AlB7P8 [Pmm2, no. 25]
functional: DFT (LDA)
remark: doubtful: it includes the strain energy of another functional's geometry
formation energy: 0.10 eV per atom